First-principles data

BaPdO3 [P63/mmc]
functional: PBEsol+U
mean clamped-ion dielectric constant: 5.777
orientationally averaged refractive index in the long-wavelength limit: 2.404